Computed values

Q: What does r2SCAN meta-GGA give for rhombohedral K7BaY2B15O30 (R32)?
A: The electron effective mass for density of states calculations is 0.64 m_0, the effective conduction band density of states (300 K) is 1.3e+19 cm^-3, the energy separation to the next conduction band is 0.91 eV, the effective mass of a hole (m*h) is 5.9 m_0, the mh* (DOS) is 13 m_0 and the Nv at room temperature is 1.1e+21 cm^-3.

Task: estimate the r2SCAN meta-GGA result for monoclinic LaCu3Si2 (C2/m).
Answer: formation energy -0.46 eV/atom

Q: What does r2SCAN meta-GGA give for RaMgCr2O8 (P-3m1)?
A: The electron effective mass m* is 5.70 m_0.

Q: What does r2SCAN meta-GGA give for monoclinic PbPu2O6 (C2/m)?
A: The energy separation to the next valence band of the same spin is 0.04 eV.

Q: What does r²SCAN+rVV10 give for monoclinic TlBa6I5 (C2/m)?
A: The shortest Tl–Ba distance is 3.35 Å and the shortest Ba–I distance is 3.51 Å.

Task: estimate the r2SCAN meta-GGA result for rhombohedral Mg2Ni3Sn (R-3m).
Answer: zz component of the Mg electric-field-gradient tensor in its principal axis system -0.23 ×10²¹ V/m², quadrupole asymmetry parameter for magnesium 0.00, Mg quadrupolar coupling magnitude 1.10 MHz, highest nuclear quadrupole resonance frequency of magnesium 0.330 MHz, zz component of the Ni electric-field-gradient tensor in its principal axis system -3.24 ×10²¹ V/m² and quadrupole asymmetry parameter for nickel 0.47

Q: What does r²SCAN+rVV10 give for tetragonal Y4Cu3Bi8 (P-4m2)?
A: The reflectance at 450 nm is 54 %, the reflectance at 550 nm is 50 %, the reflectance at 633 nm is 51 % and the reflectance at 650 nm is 51 %.

Task: estimate the r2SCAN meta-GGA result for Mg2AuAl3 (P63/mmc).
Answer: average net Bader charge per Mg atom 1.57 e, average net Bader charge per Au atom -3.59 e and average net Bader charge per Al atom 0.15 e

Q: What does r²SCAN+U give for tetragonal BaFeSi4O10 (P4/nmm)?
A: The Nv at room temperature is 9.7e+20 cm^-3, the energy separation to the next valence band of the same spin is 0.00 eV and the energy offset to the valence-band maximum of the other spin channel is 0.22 eV.

Q: What does r2SCAN meta-GGA give for orthorhombic ScHfPd4Si2 (Amm2)?
A: The Hf quadrupolar coupling magnitude is 607 MHz and the highest nuclear quadrupole resonance frequency of hafnium is 125 MHz.

Q: What does r2SCAN meta-GGA give for hexagonal Zr3Pt2AuZn3 (P-62m)?
A: The CIE 1976 lightness is 81, the CIE a* is 0.00, the CIELAB b* is 5 and the C*ab is 5.

Task: estimate the r2SCAN meta-GGA result for Sr2Ni4Ga3Si (P-4m2).
Answer: Sr 4d partial density of states at the Fermi level per eV per Sr atom 0.42, Ni 3d partial density of states at the Fermi level per eV per Ni atom 0.64, Ga 4s partial density of states at the Fermi level per eV per Ga atom 0.061, Ga 4p partial density of states at the Fermi level per eV per Ga atom 0.45 and Si 3p partial density of states at the Fermi level per eV per Si atom 0.54

Q: What does r2SCAN meta-GGA give for La2PtGe (P21/m)?
A: The unscreened free-carrier plasma energy ħω_p is 2.20 eV, the smallest eigenvalue of the unscreened plasma frequency tensor is 1.42 eV, the lowest plasmon frequency is 12.94 eV, the solar-weighted absorptance of an optically thick sample is 49 %, the visible light transmission (VLT) through a 10 nm film is 30 % and the bandwidth of hyperbolic dispersion is 0.00 eV.

Q: What does r²SCAN+rVV10 give for triclinic C11H14OS (P-1)?
A: The C 2p electron count per atom (filled states) is 2.9, the carbon 2p band centre (filled states only, valence band top at zero) is -5.33 eV, the H 1s electron count per atom (filled states) is 0.7, the hydrogen 1s band centre (filled states only, valence band top at zero) is -5.77 eV, the O 2p electron count per atom (filled states) is 4.6 and the oxygen 2p band centre (filled states only, valence band top at zero) is -4.07 eV.

Q: What does r²SCAN shifted to the HSE06 gap give for monoclinic Pb2TeO5 (C2/c)?
A: The long-wavelength refractive index is 2.25, the ε∞ is 5.07, the RI at 589 nm is 2.34, the long-wavelength birefringence is 0.074, the birefringence (λ = 589 nm) is 0.087 and the Abbe value is 18.

Task: estimate the r²SCAN+U+rVV10 result for monoclinic Cu2GeF8 (C2/m).
Answer: average net Bader charge per Cu atom 1.46 e, average net Bader charge per Ge atom 2.82 e and average net Bader charge per F atom -0.72 e

Task: estimate the r2SCAN meta-GGA result for trigonal K3InW2O9 (P-3m1).
Answer: electron effective mass for density of states calculations 1.0 m_0, effective conduction band density of states (300 K) 2.6e+19 cm^-3, energy separation to the next conduction band 0.19 eV, effective mass of a hole (m*h) 2.3 m_0, mh* (DOS) 7.2 m_0 and Nv at room temperature 4.9e+20 cm^-3

Q: What does r²SCAN+rVV10 give for monoclinic Rb2B2Se7 (C2/c)?
A: The zz component of the Rb electric-field-gradient tensor in its principal axis system is 1.71 ×10²¹ V/m², the quadrupole asymmetry parameter for rubidium is 0.50, the Rb quadrupolar coupling magnitude is 5.52 MHz, the highest nuclear quadrupole resonance frequency of rubidium is 2.87 MHz, the zz component of the B electric-field-gradient tensor in its principal axis system is 0.24 ×10²¹ V/m² and the quadrupole asymmetry parameter for boron is 0.83.

Task: estimate the r²SCAN+rVV10 result for triclinic C22H29BO4 (P1).
Answer: O 2p electron count per atom (filled states) 4.6 and oxygen 2p band centre (filled states only, valence band top at zero) -4.20 eV

Q: What does r2SCAN meta-GGA give for tetragonal VNi6In (P4/mmm)?
A: The shear modulus of elasticity is 96.8 GPa, the Young's modulus (Y) is 251 GPa, the Poisson's ratio ν is 0.29, the D_calc is 9.20 g/cm3, the bulk modulus under hydrostatic loading is 203 GPa and the Ranganathan–Ostoja-Starzewski anisotropy index is 0.54.

Task: estimate the r2SCAN meta-GGA result for Cs3Pb2P7O21 (P-1).
Answer: Cs 5p electron count per atom (filled states) 6.0, cesium 5p band centre (filled states only, valence band top at zero) -6.04 eV, Pb 6s electron count per atom (filled states) 1.9, lead 6s band centre (filled states only, valence band top at zero) -4.49 eV, Pb 6p electron count per atom (filled states) 0.8 and lead 6p band centre (filled states only, valence band top at zero) -3.99 eV

Q: What does r2SCAN meta-GGA give for monoclinic Mg2Pd4Cu3 (C2/m)?
A: The interband imaginary permittivity ε″ at 0.5 eV is 71, the interband imaginary permittivity ε″ at 0.75 eV is 28, the interband imaginary permittivity ε″ at 1 eV is 22, the interband imaginary permittivity ε″ at 1.25 eV is 19, the interband imaginary permittivity ε″ at 1.5 eV is 18 and the interband imaginary permittivity ε″ at 2 eV is 14.

Q: What does r²SCAN+rVV10 give for C9H17NO3 (P-1)?
A: The average volume of carbon atoms by Bader partitioning is 7.5 Å^3, the average volume of hydrogen atoms by Bader partitioning is 5.8 Å^3, the average volume of oxygen atoms by Bader partitioning is 15.8 Å^3 and the average volume of nitrogen atoms by Bader partitioning is 13.8 Å^3.

Task: estimate the r2SCAN meta-GGA result for monoclinic Ag2Au2Zn3 (C2/m).
Answer: interband imaginary permittivity ε″ at 0.5 eV 123, interband imaginary permittivity ε″ at 0.75 eV 50, interband imaginary permittivity ε″ at 1 eV 29, interband imaginary permittivity ε″ at 1.25 eV 17, interband imaginary permittivity ε″ at 1.5 eV 11 and interband imaginary permittivity ε″ at 2 eV 12